{"compound": "rhombohedral silver tantalate", "space_group": "No. 167", "system": "vanadium-on-tantalum substitution", "method": "DD-RSH-CAM", "(-/0) level relative to the valence band maximum [eV]": 1.36, "(-/0) level's depth below the conduction band minimum [eV]": 2.88, "(3-/2-) level's depth below the conduction band minimum [eV]": 0.10}
{"compound": "tetragonal scheelite BVO", "space_group": "No. 88", "system": "vanadium on the bismuth site", "method": "DD-RSH-CAM", "(+/2+) level relative to the valence band maximum [eV]": 0.18}